Calculated properties

When a Sn substitutional on Ga (SnGa) (13-fold site) in rhombohedral Co2Ga4RuY (No. 166) (1 out of 16) is calculated with HSE06 hybrid DFT, the ΔE_sub is 0.8 eV.
When Ir substituting for Ta in Ba2LaTaO6 (R-3) (1 in 4) is calculated with r2SCAN meta-GGA, the ΔE_sub is 8.5 eV.
We ran HSE06 hybrid DFT on a Ni substitutional on Pd (NiPd) in orthorhombic PdSi (1 out of 16) (remark: doubtful: it includes the strain energy of another functional's geometry) and found that its ΔE_sub is 0.4 eV.
When an In substitutional on Pd (InPd) in tetragonal PdTi (No. 123) (1 out of 16) is calculated with SevenNet-0 (machine-learned potential), the ΔE_sub is 0.9 eV.
We ran DFT-LDA on a Si substitutional on Ge (Si_{Ge}) in cubic GeSbV6 (No. 200) (1 out of 4) (remark: doubtful: it includes the strain energy of another functional's geometry) and found that its ΔE_sub is -0.5 eV.
When a Si substitutional on As (SiAs) (site 1 of 2) in monoclinic As2B5N3 (No. 8) (1 out of 6) is calculated with r2SCAN+D3(BJ)+SOC (remark: doubtful: it includes the strain energy of another functional's geometry), the ΔE_sub is -0.6 eV.
When a Fe substitutional on Pd (FePd) (site 2 of 3) in rhombohedral Pd3RhTe6 (No. 146) (1 out of 12) is calculated with vdW-DF2 (remark: doubtful: it includes the strain energy of another functional's geometry), the ΔE_sub is 0.8 eV.
When a Ge substitutional on Ga (GeGa) in orthorhombic GaIn2P3 (No. 31) (1 out of 4) is calculated with DFT (PBEsol) (remark: doubtful), the ΔE_sub is 1.2 eV.